Crystal  Case  Theory  Remark  Result
the reaction Al(Me-amd)(CH3)* → Al(CH3)* + Me-amd* on Al-terminated NiAl(100)  Me-amd: N,N'-dimethylacetamidinate  r2SCAN+rVV10//rev-vdW-DF2  this method puts whole depositions too far uphill  reaction energy (each species adsorbed separately) -0.13 eV
loss of one H atom from adsorbed NH$_{3}$ to the Mo(321) surface, leaving NH$_{2}$* and H*, at a CH$_{2}$CHCH$_{2}$ precoverage of 2.7 per nm²  1.11 nm² cell  optB88-vdW//rev-vdW-DF2  not checked against measurements  reaction energy (each species adsorbed separately) -1.12 eV
GaN(0001) at θ(F) = 0.75 ML with respect to top-layer Ga  etch step *GaF2 + HCl(g) → *GaF2-Cl + H (on 1 N), where Cl is shared with Ga and Ga (HCl splitting its H-Cl bond), 1.05 nm² cell  RPBE//r2SCAN+rVV10  not checked against measurements; other bonds change too; the polar slab has an unscreened field  reaction energy (from the separated reactants to the product) -0.27 eV
reaction Ti(N(CH3)2)Cl* → TiCl* + N(CH3)2* on N/Ti-terminated TiN(100)  -  r2SCAN+rVV10//rev-vdW-DF2  this method puts whole depositions too far uphill  reaction energy (each species adsorbed separately) 1.64 eV
reaction TaCp(NH)* → TaCpN* + H* on N-terminated ε-TaN(10-11)  -  optB88-vdW//rev-vdW-DF2  this method puts whole depositions too far uphill  reaction energy (each species adsorbed separately) -0.73 eV
H$_{2}$O* dissociation to OH* and H* on the Al/Rh-terminated RhAl(110) surface at a preadsorbed AlCl coverage of 3.0 nm⁻²  1.01 nm² cell  r2SCAN+rVV10//rev-vdW-DF2  not checked against measurements; the search may have missed a lower arrangement of the layer  reaction energy (each species adsorbed separately) -0.60 eV
otherwise clean InP(110) surface  reaction Cl* + H* → HCl(g) (recombinative desorption) at two bonded surface atoms (In-Cl and P-H), 1.47 nm² cell  RPBE//r2SCAN+rVV10  not checked against measurements  reaction energy (to the separated products) 0.99 eV; reaction energy (to the adsorbed products, before desorption) 1.03 eV; desorption energy of the gaseous product -0.04 eV
the reaction NH3* + I* → NH2* + HI* on Sc/Si-terminated ScSi(010) (axes c < a < b)  -  r2SCAN+rVV10//rev-vdW-DF2  not checked against measurements  reaction energy (each species adsorbed separately) 1.84 eV
SiH$_{2}$Cl$_{2}$(ads) → SiH$_{2}$Cl(ads) + Cl(ads) on WSi$_{2}$(112) (tetragonal, Si termination, W precoverage 18.5 nm⁻²)  1.24 nm² cell  RPBE//rev-vdW-DF2  not checked against measurements; the surface itself rearranges; an adsorbed state may be short-lived; it may split as it lands; the layer is metastable  reaction energy (each species adsorbed separately) -1.27 eV
vitreous In$_{2}$O$_{3}$  reaction In-O + CH3OH → In-OCH3 + H-O of one molecule with one In-O bond, at one 2.23 Å bond picked for a low transition state, with the attacked In bonded to 5 O, and the leaving O to 4 In at angles of 95°, 109° and 111° to the bond  r2SCAN on r2SCAN+rVV10 geometries  the same calculation in r2SCAN+rVV10 missed its lab check on reaction energies; a learned potential made the glass; other bonds change too; the search is unsure in glasses with a metal; the molecule falls apart with no barrier; includes a lasting rearrangement of the glass  reaction energy (from the free gas and the empty glass, negative if favourable) 2.06 eV
surface reaction CF$_{2}$O_ads → CFO_ads + F_ads on single-crystal Ir(100)  -  RPBE//rev-vdW-DF2  not checked against measurements  reaction energy (each species adsorbed separately) -0.83 eV
reaction (Cp)* → CHCHCHCHCH* on Co/Si-terminated CoSi2(110)  -  rev-vdW-DF2  not checked against measurements  reaction energy (each species adsorbed separately) 0.03 eV